{"formula": "interstitial Si in amorphous Ta39Al14N47", "case": "geometry-optimized from the largest cavities, site average", "xc": "RPBE on r²SCAN geometries", "remark": "the same calculation in r2SCAN missed its lab check; a learned potential made the glass; some hops end in hardly any well; single hops understate the barrier to diffusion", "barrier of the easiest single hop [eV]": 1.09, "solution energy at the easiest hop's saddle (against bulk Si) [eV]": 2.70}
{"formula": "non-polar orthorhombic (Pbcn) HfO2 with La on 6.25% of the cation sites and Ta on 6.25% of the cation sites", "case": "clamped to the polar phase's (001) plane at -2% biaxial strain, in its own lowest orientation, one quasi-random Hf28La2Ta2O64 cell", "xc": "r²SCAN+rVV10", "volume per cation site [Å³]": 36.19, "mean in-plane stress (positive if tensile) [GPa]": -2.0}
{"formula": "Cl diffusion along the coincidence interface of Cu(001) with TiN(001)", "case": "matched at 13:9 surface cells, rotated by 33.7°, TiN strained by 1.5% and 1.5%", "xc": "DFT (r2SCAN)", "remark": "this method missed its lab check; an idealized interface", "segregation energy from its most stable site in bulk Cu (negative if bound) [eV]": -1.94}
{"formula": "A-La2O3", "case": "Zr_La-N_O complex, charge +3, spin 1/2, on the O site with 4 La at a mean 2.39 Å, about C1 symmetry, nucleus: O with 1 Zr at 2.17 Å and 3 La at 2.38 to 2.47 Å, 2.81 Å from the atom with the most spin", "xc": "hybrid DFT (HSE06)", "principal ¹⁷O hyperfine value (smallest in size) [MHz]": -3.25, "principal ¹⁷O hyperfine value (middle in size) [MHz]": -3.41, "principal ¹⁷O hyperfine value (largest in size) [MHz]": -14.0, "core-polarization part of the isotropic ¹⁷O hyperfine coupling [MHz]": 2.81}
{"formula": "antiparallel bilayer of H-WTe2 on GaS in AbbA CbC stacking", "case": "sites labeled bottom to top, uppercase for anions and lowercase for cations, strained to the same lattice parameter", "xc": "HSE06 on r²SCAN+rVV10 geometries", "remark": "not checked against measurements", "theoretical band gap [eV]": 1.40}
{"formula": "α-cristobalite SiO2(101) with 4.9 × 10¹⁴ NH2 cm⁻²", "case": "etch step (*O)3Si(OH) + H2O(g) → (*O)2Si(OH)2 + *OH (H2O breaking the Si-O back bond, with a neighbouring group of the surface as the proton's relay), simulation box with 1.63 nm² in-plane area", "xc": "transition-state theory on HSE06-D3(BJ)//r²SCAN+rVV10", "remark": "r2SCAN+rVV10 missed its lab check on barriers; a higher saddle may lie on the way; the surface is metastable, as it has a lower form", "log10 of the rate of crossing the barrier in s⁻¹ (from the gas at 1 Torr, per free site, 25 °C)": -20.2, "log10 of the rate of crossing the barrier in s⁻¹ (from the gas at 1 Torr, per free site, 250 °C)": -10.7, "log10 of the rate of crossing the barrier in s⁻¹ (from the gas at 1 Torr, per free site, 600 °C)": -5.6, "log10 of the rate constant of crossing the barrier in s⁻¹ (from the adsorbed state, 25 °C)": -17.2, "log10 of the rate constant of crossing the barrier in s⁻¹ (from the adsorbed state, 250 °C)": -4.4, "log10 of the rate constant of crossing the barrier in s⁻¹ (from the adsorbed state, 600 °C)": 2.5}
{"formula": "bare amorphous Al2O3", "case": "surface Al atom (bonded to 4 O; 2.4 Å below the adsorbate-free surface's top heavy atom) beside intact adsorbed AlCl3, coverage 0.90 per nm²", "xc": "PBEsol ΔSCF on r²SCAN+rVV10 geometries", "remark": "its lab check passed, but had no case like this; one small patch, and a learned potential made the glass; partly dissociated, with a bond stretched by over 18%; a bond of the surface opens", "core-level Al 2p3/2 binding-energy shift (relative to the substrate's own line) [eV]": 0.56}
{"formula": "β-Si3N4", "sg": "P63/m", "case": "Re_Si defect, charge +2, spin 1/2, about Cs symmetry, nucleus: Si with 4 N at 1.70 to 1.80 Å, 3.09 Å from the atom with the most spin, mean of 2 alike", "xc": "DD-PBE0 on HSE06 geometries", "net spin on the atom (in its Voronoi cell) [electrons]": 0.009}
{"formula": "bare Cu(100) surface", "case": "C atom (in CO; bonded to O, and to 4 Cu of the surface) of reacted W(CO)6 (split into C5O5W (on Cu) and CO (on Cu)), coverage 0.99 × 10¹⁴ cm⁻²", "xc": "r²SCAN on r²SCAN+rVV10 geometries", "remark": "other products may be lower", "Bader charge of C (ground state) [e]": 0.58, "Bader charge of C (with the core hole, counting its charge) [e]": -0.12, "adsorbate's gain of Bader electrons with the core hole (which overstates the charge transfer)": 1.19}
{"formula": "Al1 N1", "case": "Vac_N-Vac_Al complex, μ_tot(q = +2) = 0 μB, μ_tot(q = +1) = 1 μB", "xc": "HISS + one-dimensional multiphonon theory with HSE06 coupling", "remark": "the spin is unsure; may be a broken-symmetry spin state; from an extrapolated curve; such values missed their lab check badly, and real capture can be far faster", "direct multiphonon capture cross-section at 300 K (hole capture at charge +1) [cm²]": 3.5e-21}
{"formula": "non-crystalline Ga-Zn oxide of metal composition Ga:Zn = 2:1", "case": "Zn atom (bonded to 4 O; 3.89 Å from the defect) at an O vacancy (charge 0; the missing O was bonded to 2 Ga and 2 Zn; nearest metals Zn at 1.6 Å, Zn at 1.6 Å, Ga at 1.9 Å, Ga at 2.5 Å and Ga at 3.5 Å)", "xc": "DFT (r2SCAN)", "remark": "not checked against measurements; a learned potential made the glass; with the core hole its sign may differ", "initial-state Zn 1s binding-energy shift (relative to its element's mean in the defect-free film) [eV]": 0.06, "initial-state Zn 1s binding-energy shift (relative to the same atom without the defect) [eV]": 0.03}
{"formula": "non-crystalline Ga-Zn oxide of metal composition Ga:Zn = 5:1", "case": "O atom (bonded to 2 Ga and 1 Zn at 1.84 to 1.99 Å), defect-free, melt-quenched sample 7", "xc": "DFT (r2SCAN)", "remark": "such values missed their lab check; a learned potential made the glass", "quadrupole coupling C_Q of ¹⁷O [MHz]": 5.00, "field-gradient asymmetry η": 0.80}
{"formula": "bulk AlAs (F-43m) in which 3.12% of the arsenic sites are occupied by silicon (impurity density 6.8×10²⁰ cm⁻³)", "case": "neutral dopants arranged periodically, cell fixed to the undoped r2SCAN cell", "xc": "DFT (r2SCAN)", "remark": "not checked against measurements", "mean linear lattice strain if the cell were freed [%]": 0.042, "linear lattice strain per dopant density [Å³]": 0.62, "theoretical change in the band gap from the dopants' lattice strain alone [eV]": 0.002}
{"formula": "reaction Al(N(CH3)2)3* → Al(N(CH3)2)2* + N(CH3)2* on Al/Ni-terminated NiAl(110) precovered with 2.4 dmap per nm²", "case": "1.64 nm² cell, dmap: 1-dimethylamino-2-propoxide", "xc": "rev-vdW-DF2", "remark": "this method missed its lab check on clean surfaces' barriers; the layer has a lower arrangement that the search missed; the surface itself rearranges; the layer rearranges into a higher form than its reference, and a lower one may exist; any barrier to entering the layer is left out", "energy of the transition state relative to the gas-phase reactant [eV]": -0.02}
{"formula": "W adatom on WSi2(110) (C11b, Si/W-terminated)", "case": "ideal bulk-truncated surface", "xc": "PBEsol + transition-state theory with r²SCAN vibrations", "remark": "the same calculation in r2SCAN missed its lab check on pure metals' adatoms; its lowest form is W on Si's site plus Si adatom; this ideal face wouldn't be stable in equilibrium", "log10 of the defect's own diffusion coefficient in cm²/s at 300 °C (across [-110])": -21.9}
{"formula": "Ge-backed O dangling bond (one Ge neighbour) near the GeO2/Ge(110) interface", "case": "1.8 Å into the amorphous GeO2 from interface 1, total charge 0, reaction: O-H → bare O + H in a nearby bond", "xc": "r²SCAN + harmonic transition-state theory", "remark": "one path at one site in one model; only H's modes are counted; no tunnelling; not checked against measurements", "kinetic isotope effect on the forward rate, hydrogen over deuterium (at 125 °C)": 4.3, "kinetic isotope effect on the forward rate, hydrogen over deuterium (at 400 °C)": 2.5, "kinetic isotope effect on the reverse rate, hydrogen over deuterium (at 125 °C)": 2.0, "kinetic isotope effect on the reverse rate, hydrogen over deuterium (at 400 °C)": 1.6}
{"formula": "the reaction Hf(CpH)(NH2)Cl2* → Hf(CpH)Cl2* + NH2* on Hf/N-terminated HfN(100)", "xc": "rev-vdW-DF2", "remark": "this method puts whole depositions too far uphill", "reaction energy (each species adsorbed separately) [eV]": 0.52}
{"formula": "amorphous In-Ga-Zn-O (In:Ga:Zn = 1:1:2)", "case": "O atom (bonded to 4 Zn; 3.57 Å from the defect) at an O vacancy with one H 4.3 Å away (charge -1; as H on metal; the missing O was bonded to 2 In and 2 Zn; the metals nearest to the vacant site are In at 1.7 Å, Zn at 1.9 Å, Zn at 2.0 Å, Zn at 2.6 Å and Zn at 3.3 Å)", "xc": "DFT (r2SCAN)", "remark": "not checked against measurements; a learned potential made the glass; it may ionize in a larger cell; metals trap two of the electrons, and in HSE06 such forms are almost never as stable as charge +1; includes a lasting rearrangement of the glass; without the cell's charged background, about 0.2 eV higher per unit of positive charge; with the core hole its sign may differ", "initial-state O 1s binding-energy shift (relative to its element's mean in the defect-free film) [eV]": 0.19, "initial-state O 1s binding-energy shift (relative to the same atom without the defect) [eV]": 0.33}
{"formula": "amorphous In-Ga-Zn-O (In:Ga:Zn = 5:1:3)", "case": "O atom (bonded to 3 In; 2.70 Å from the defect) at an O vacancy holding two H (charge 0; as two H on metals; the missing O was bonded to 2 In and 2 Zn; nearest metals In at 2.1 Å, Zn at 2.3 Å, In at 2.4 Å, Zn at 2.6 Å and Zn at 3.7 Å)", "xc": "HSE06 on r²SCAN geometries", "remark": "such values missed their lab check; a learned potential made the glass", "quadrupole coupling C_Q of ¹⁷O [MHz]": 5.15}
{"formula": "S diffusion in bulk hcp Ru", "xc": "RPBE", "remark": "the same calculation in r2SCAN missed its lab check", "energy of the substitutional S above the most stable state of S there [eV]": 0.00, "energy of the pair of substitutional S and a vacancy on Ru sites above the most stable state of S there [eV]": 1.69, "energy of the S interstitial or interstitialcy above the most stable state of S there [eV]": 1.91}
{"formula": "monoclinic HfO2", "sg": "P21/c", "case": "W_Hf-Lu_Hf complex, charge +1, atom: O with 1 W at 1.86 Å, 1 Hf at 2.19 Å and 1 Lu at 2.35 Å, 1.9 Å from the defect", "xc": "HSE06 ΔSCF on r²SCAN geometries", "remark": "such values missed their lab check", "core-level O 1s binding-energy shift (relative to the same site in the perfect crystal) [eV]": 0.89, "core-level O 1s binding-energy shift (relative to the mean over O's sites in the perfect crystal) [eV]": 0.63}
{"formula": "C1 W2", "sg": "P-31m", "case": "Fe impurity, rich limits from the elemental reference phases or the onset of spontaneous vacancy formation, neglecting secondary compound phases", "xc": "PBEsol on r²SCAN geometries", "remark": "not checked against measurements", "equilibrium activation energy of diffusion as an interstitial, from its most stable site (W-rich) [eV]": 4.19, "equilibrium activation energy of diffusion as an interstitial, from its most stable site (C-rich) [eV]": 4.30}
{"formula": "pristine Ir(111)", "case": "band of the bend of CH bonded to two C and Ir (mixed with the C-C stretch of CH bonded to two C and Ir; the 4th highest in wavenumber of 5 such; 4 modes per cell) at the reacting site before the step C5H5* + H* → CpH (earlier: CpH dissociates at a bond to H), computational cell 1.0 nm² in area", "xc": "r²SCAN+rVV10", "remark": "not checked against measurements", "infrared intensity (per cell, field normal to the surface) [km/mol]": 0.5}
{"formula": "bare Pt(111) surface", "case": "surface Pt atom (bonded to 9 Pt, and to N of the adsorbate; 0.1 Å above the adsorbate-free surface's top heavy atom; one of 3 alike) beside the adsorbed product of the step NH2* → NH* + H* (earlier: NH2 is adsorbed alone), coverage 0.94 × 10¹⁴ cm⁻²", "xc": "r²SCAN on r²SCAN+rVV10 geometries", "remark": "the program warned about the relaxation's electronic state; the product may have lower forms", "Bader charge of Pt (ground state) [e]": 0.17, "Bader charge of Pt (with the core hole, counting its charge) [e]": 0.18}
{"formula": "amorphous In-Ga-Zn-O (In:Ga:Zn = 4:2:3)", "case": "O atom (bonded to 3 In; to 3 In and 1 Zn without the defect; 2.54 Å from the defect) at an O vacancy with one H 2.2 Å away (charge -1; as H on metal; the missing O was bonded to 1 In, 1 Ga and 2 Zn; the metals nearest to the vacant site are Zn at 1.4 Å, Ga at 1.5 Å, Zn at 2.0 Å, In at 2.4 Å and Zn at 3.4 Å)", "xc": "LAK on r²SCAN geometries", "remark": "such values missed their lab check; a learned potential made the glass; it may ionize in a larger cell; metals trap two of the electrons, and in HSE06 such forms are almost never as stable as charge +1", "quadrupole coupling C_Q of ¹⁷O [MHz]": 3.66}
{"formula": "gas-phase proton-transfer reaction ReF6 + HCl → ReClF5 + HF", "xc": "r²SCAN-D4//ωB97X-D3(BJ)", "remark": "the same calculation in ωB97M-V missed its lab check on activation energies; strong spin-orbit coupling is left out", "activation enthalpy at 298 K (from separated reactants, doublet path) [kJ/mol]": 80.3}
{"formula": "Zn+Ge co-substituted rocksalt GaN (cation-site fractions: 8.33% Zn, 8.33% Ge)", "case": "zero pressure, one Ga40Zn4Ge4N48 SQS", "xc": "r²SCAN+rVV10", "effective coordination number of Ga": 5.9, "mean bond length of Ga [Å]": 2.104, "effective coordination number of Ge": 6.0, "mean bond length of Ge [Å]": 2.033, "effective coordination number of Zn": 6.0, "mean bond length of Zn [Å]": 2.185}
{"formula": "GeTe", "sg": "R3m", "case": "polar rhombohedral structure, in tension along [10-11], other stresses relaxed", "xc": "DFT (PBEsol)", "remark": "the same calculation in r2SCAN missed its lab check; the functionals may not fail in the same way", "ideal tensile strength (first peak of the true stress) [GPa]": 3.37}
{"formula": "amorphous Ga-Zn oxide (Ga:Zn = 1:2)", "case": "Ga atom (bonded to 4 O; 2.99 Å from the defect) at interstitial H (charge +1; as a hydroxyl; nearest metals Zn at 2.5 Å, Zn at 2.5 Å, Zn at 2.5 Å, Zn at 2.8 Å and Zn at 2.8 Å)", "xc": "DFT (r2SCAN)", "remark": "not checked against measurements; a learned potential made the glass; without the cell's charged background, about 0.2 eV higher per unit of positive charge; with the core hole its sign may differ", "initial-state Ga 1s binding-energy shift (relative to its element's mean in the defect-free film) [eV]": -0.05, "initial-state Ga 1s binding-energy shift (relative to the same atom without the defect) [eV]": 0.19}
{"formula": "H/Si(110)", "case": "reaction H* + H* → H2(g) (recombinative desorption) at two top atoms that face each other across a trough (Ge-H and Ge-H), slab model with a 1.25 nm² lateral cell", "xc": "r²SCAN+rVV10", "H-H distance at the transition state (a bond that the reaction forms) [Å]": 0.77, "Ge-H distance at the transition state (a bond that the reaction breaks, shorter of two) [Å]": 2.49, "Ge-H distance at the transition state (a bond that the reaction breaks, longer of two) [Å]": 2.51, "lower bound on the transition state's imaginary frequency [cm-1]": 266}
{"formula": "W", "sg": "Im-3m", "case": "randomly placed Zr atoms on W sites, 6.0 per 100 lattice sites", "xc": "r²SCAN on PBEsol geometries", "density of states at the Fermi level [states/(eV atom)]": 0.36}
{"formula": "SnS-structured monolayer SnSiSeTe with Si and Se uppermost and Sn and Te lowermost", "case": "polar input structure, geometry optimized", "xc": "DFT (r2SCAN)", "remark": "not checked against measurements; another form is lower than the polar one", "lattice constant along the armchair axis [Å]": 5.207, "lattice constant along the zigzag axis [Å]": 3.927, "thickness between its outer atomic planes [Å]": 2.79, "polar displacement of the metals along the armchair axis [Å]": 0.747, "electrostatic potential step (vacuum above minus below) [V]": -0.761}